{"formula": "interstitial H in amorphous In-Ga-Zn oxide (In:Ga:Zn = 2:2:1)", "case": "charge -1, with H bonded to Ga at 1.57 Å, and 2.74 Å from the nearest O", "xc": "DFT-r2SCAN", "remark": "a learned potential made the glass; this method's wavenumbers just missed their lab check", "wavenumber of the stiffest harmonic H mode [1/cm]": 1841, "QTAIM charge of H [e]": -0.42}
{"formula": "acetic acid adsorbed on Si(100)-(2×1), with one H on each dimer atom", "case": "coverage 0.85 per nm², intact", "xc": "CCSD(T)-corrected RPA+rSE//r2SCAN+rVV10", "remark": "not checked against measurements; at best metastable, as a reacted form is lower in r2SCAN+rVV10", "adsorption energy E_ads (negative = exothermic) [eV]": -0.35}